Simulation summary

We ran r²SCAN on a Ga atom (bonded to 4 O; 3.00 Å from the defect) at an O vacancy (charge 0; the missing O was bonded to 2 In, 1 Ga and 1 Zn; nearest metals Ga at 1.6 Å, In at 1.9 Å, Zn at 2.3 Å, In at 2.7 Å and Ga at 3.0 Å) in amorphous In-Ga-Zn oxide (In:Ga:Zn = 1:1:2) (remark: not checked against measurements; a learned potential made the glass; includes a lasting rearrangement of the glass; with the core hole its sign may differ) and found that its Ga 1s XPS binding energy shift (initial-state approximation) referenced to the mean of all Ga sites in the defect-free film is -0.16 eV and its Ga 1s binding energy shift in the initial-state approximation, relative to the same atom without the defect is -0.06 eV.